Task: estimate the r2SCAN result for an O atom (bonded to 4 In; 3.14 Å from the defect) at interstitial H (charge +1; as a hydroxyl; nearest metals Zn at 2.4 Å, In at 2.6 Å, Zn at 2.7 Å, In at 2.7 Å and In at 2.8 Å) in amorphous indium-zinc oxide (5:1 In:Zn) (remark: such values missed their lab check; a learned potential made the glass).
Answer: oxygen-17 quadrupolar coupling C_Q 3.44 MHz and electric-field-gradient (EFG) asymmetry η 0.82

Q: What does HSE06 on r²SCAN geometries give for an O atom (bonded to 2 Ga and 1 Zn at 1.82 to 1.93 Å) in amorphous gallium-zinc oxide (1:1 Ga:Zn) (defect-free, quenched sample 4) (remark: such values missed their lab check; a learned potential made the glass)?
A: The oxygen-17 quadrupolar coupling C_Q is 5.83 MHz.

Q: What does HSE06 on r²SCAN geometries give for an O atom (bonded to 1 In and 2 Ga at 1.79 to 2.10 Å) in amorphous In-Ga oxide (In:Ga = 1:5) (defect-free, quenched sample 6) (remark: such values missed their lab check; a learned potential made the glass)?
A: The oxygen-17 quadrupolar coupling C_Q is 4.99 MHz.

Task: estimate the LAK on r²SCAN geometries result for an O atom (bonded to 4 Zn; 3.19 Å from the defect) at an O vacancy with one H 2.2 Å away (charge -1; as H on metal; the missing O was bonded to 4 Zn; the metals nearest to the vacant site are Zn at 1.6 Å, Zn at 1.6 Å, Zn at 1.9 Å, Zn at 2.3 Å and Zn at 3.4 Å) in amorphous In-Zn oxide (In:Zn = 1:5) (remark: such values missed their lab check; a learned potential made the glass; it may ionize in a larger cell; metals trap two of the electrons, and in HSE06 such forms are almost never as stable as charge +1).
Answer: oxygen-17 quadrupolar coupling C_Q 1.53 MHz

Task: estimate the LAK on r²SCAN geometries result for an O atom (bonded to 3 In and 1 Zn; 2.77 Å from the defect) at an O vacancy (charge +2; the missing O was bonded to 2 In and 2 Zn; nearest metals Zn at 2.3 Å, In at 2.3 Å, In at 2.4 Å, Zn at 2.9 Å and Zn at 3.2 Å) in amorphous oxide with a metal composition of In:Ga:Zn = 1:1:2 (remark: such values missed their lab check; a learned potential made the glass; includes a lasting rearrangement of the glass).
Answer: oxygen-17 quadrupolar coupling C_Q 1.11 MHz

Q: What does HSE06 on r²SCAN geometries give for an O atom (bonded to 3 In and 1 Ga; 2.84 Å from the defect) at an O vacancy holding one H (charge -1; as H on metal; the missing O was bonded to 4 In; nearest metals In at 2.2 Å, In at 2.3 Å, In at 2.5 Å, In at 2.6 Å and Ga at 3.5 Å) in amorphous oxide with a metal composition of In:Ga:Zn = 3:1:1 (remark: such values missed their lab check; a learned potential made the glass; it may ionize in a larger cell; metals trap two of the electrons, and in HSE06 such forms are almost never as stable as charge +1)?
A: The oxygen-17 quadrupolar coupling C_Q is -2.92 MHz.

Q: What does LAK on r²SCAN geometries give for an O atom (bonded to 3 In and 1 Ga; 3.53 Å from the defect) at interstitial H (charge -1; as a hydroxyl; nearest metals In at 2.5 Å, In at 2.6 Å, Ga at 2.6 Å, In at 2.6 Å and In at 2.8 Å) in amorphous oxide with a metal composition of In:Ga:Zn = 3:2:1 (remark: such values missed their lab check; a learned potential made the glass; it may ionize in a larger cell; metals trap two of the electrons, and in HSE06 such forms are almost never as stable as charge +1)?
A: The oxygen-17 quadrupolar coupling C_Q is 1.41 MHz.

Task: estimate the HSE06 on r²SCAN geometries result for an O atom (bonded to 2 In, 1 Ga and 1 Zn; 3.26 Å from the defect) at interstitial H (charge -1; as a hydroxyl; nearest metals Zn at 2.3 Å, Zn at 2.6 Å, In at 2.7 Å, In at 2.9 Å and In at 2.9 Å) in amorphous oxide with a metal composition of In:Ga:Zn = 5:1:6 (remark: such values missed their lab check; a learned potential made the glass; it may ionize in a larger cell; metals trap two of the electrons, and in HSE06 such forms are almost never as stable as charge +1; includes a lasting rearrangement of the glass).
Answer: oxygen-17 quadrupolar coupling C_Q -3.28 MHz

Q: What does r2SCAN give for an O atom (bonded to 3 In at 2.06 to 2.16 Å) in amorphous indium-zinc oxide (2:1 In:Zn) (defect-free, quenched sample 5) (remark: such values missed their lab check; a learned potential made the glass)?
A: The oxygen-17 quadrupolar coupling C_Q is 5.21 MHz and the electric-field-gradient (EFG) asymmetry η is 0.53.

Task: estimate the r2SCAN result for an O atom (bonded to 1 In and 2 Ga; 3.00 Å from the defect) at an O vacancy holding one H (charge +1; as H on metal; the missing O was bonded to 1 In, 1 Ga and 1 Zn; nearest metals In at 1.7 Å, Zn at 2.1 Å, Ga at 2.4 Å, In at 3.2 Å and In at 3.4 Å) in amorphous oxide with a metal composition of In:Ga:Zn = 2:3:1 (remark: such values missed their lab check; a learned potential made the glass; includes a lasting rearrangement of the glass).
Answer: oxygen-17 quadrupolar coupling C_Q 5.43 MHz and electric-field-gradient (EFG) asymmetry η 0.14

Q: What does HSE06 on r²SCAN geometries give for an O atom (bonded to 2 In and 1 Ga at 1.80 to 2.22 Å) in amorphous In-Ga oxide (In:Ga = 1:2) (defect-free, quenched sample 3) (remark: such values missed their lab check; a learned potential made the glass; the sign means little, as η is near 1)?
A: The oxygen-17 quadrupolar coupling C_Q is 4.18 MHz.

Q: What does r2SCAN give for an O atom (bonded to 3 Ga at 1.84 to 1.94 Å) in Ga₂O₃ in the amorphous phase (defect-free, quenched sample 6) (remark: such values missed their lab check; a learned potential made the glass)?
A: The oxygen-17 quadrupolar coupling C_Q is 3.64 MHz and the electric-field-gradient (EFG) asymmetry η is 0.39.

Task: estimate the HSE06 on r²SCAN geometries result for an O atom (bonded to 4 In; 3.31 Å from the defect) at an O vacancy holding one H (charge +1; as H on metal; the missing O was bonded to 1 In and 3 Zn; nearest metals Zn at 1.7 Å, In at 1.9 Å, Zn at 2.2 Å, Zn at 2.7 Å and In at 3.3 Å) in amorphous indium-zinc oxide (1:2 In:Zn) (remark: such values missed their lab check; a learned potential made the glass).
Answer: oxygen-17 quadrupolar coupling C_Q -2.95 MHz

Q: What does r2SCAN give for an O atom (bonded to 3 Ga at 1.85 to 2.02 Å) in amorphous gallium-zinc oxide (5:1 Ga:Zn) (defect-free, quenched sample 7) (remark: such values missed their lab check; a learned potential made the glass)?
A: The oxygen-17 quadrupolar coupling C_Q is 6.63 MHz and the electric-field-gradient (EFG) asymmetry η is 0.19.

Q: What does HSE06 on r²SCAN geometries give for an O atom (bonded to 1 In, 1 Ga and 2 Zn; 3.15 Å from the defect) at an O vacancy holding two H (charge 0; as two H on metals; the missing O was bonded to 3 In and 1 Zn; nearest metals In at 2.0 Å, In at 2.1 Å, Zn at 2.5 Å, In at 2.6 Å and Zn at 3.2 Å) in amorphous In-Ga-Zn oxide (In:Ga:Zn = 2:1:3) (remark: such values missed their lab check; a learned potential made the glass; the sign means little, as η is near 1)?
A: The oxygen-17 quadrupolar coupling C_Q is -1.82 MHz.

Task: estimate the r2SCAN result for an O atom (bonded to 3 In and 1 Ga at 2.03 to 2.21 Å) in InGaZnO₄ (amorphous, quench rate = 3 K/ps) (defect-free, quenched sample 6) (remark: such values missed their lab check; a learned potential made the glass).
Answer: oxygen-17 quadrupolar coupling C_Q 2.06 MHz and electric-field-gradient (EFG) asymmetry η 0.50